Al3CuRu2 [P4/mmm]
functional: PET-MAD-S 1.6 (machine-learned potential)
remark: without LO-TO splitting
highest phonon wavenumber at q = 0 (without LO–TO splitting): 391 cm-1

In5Ag [Cmmm]
functional: MACE-MPA-0 (machine-learned potential)
heat of formation: 0.03 eV atom⁻¹

InLa5Te4 [I4/m]
functional: r2SCAN+SOC
DOS near E_F (about ±0.4 eV): 0.488 states/eV per atom

InGd3O6 [R-3], point defect Pb_{In} (site 2 of 2), 1 in 4
functional: HSE06
calculated largest gap near E_F: 2.416 eV
calculated energy of the lowest unoccupied state relative to the highest occupied state: 1.128 eV
M_tot per cell: 83 μ_B
highest spin magnetic moment among all atomic sites: 6.845 μ_B

PtIr2Zr [P4/mmm], neutral point defect V_{Ir}, 32-atom cell
functional: r2SCAN
mean radial displacement of the defect's first coordination shell (positive outward): -0.011 Å
displacement d_max of the most displaced host atom: 0.078 Å

cadmium sulfide [Cm], point defect In_{Cd} (site 6 of 6), 1 in 18
functional: HSE06
remark: doubtful: the k-mesh, or the interpolation on it, may be too coarse
substitutional energy: 1.17 eV

Al4Cu4Mo3 [Cm], point defect Ag_{Cu} (site 4 of 4), 1 in 12
functional: r2SCAN
a: 9.094 Å
unit cell dimension b: 3.670 Å
cell parameter along the c axis: 9.670 Å
mean dopant–neighbour distance over the 11 closest atoms: 2.685 Å
lattice volume change on a per-atom basis: 1.286 %

CrSc2C2 [C2/m], point defect Ti_{Sc} (4-fold site), 1 in 12
functional: OFR2
DOS near E_F (about ±0.4 eV): 0.595 states/eV per atom